Calculated properties

Q: What does r²SCAN on r²SCAN+rVV10 geometries give for a surface Si atom (bonded to 3 Co and 3 Si, and to F of the adsorbate; level with the adsorbate-free surface's top heavy atom) beside reacted SF6 (split into F3S (on Co) and 3 × F (on Si)) on clean Si-Co-Si trilayer-terminated CoSi2(111) (at a coverage of 0.91/nm²) (remark: other products may be lower)?
A: The Q_Bader of Si (ground state) is 1.20 e and the Bader charge on Si in the core-hole state, including the charge of the hole is 0.39 e.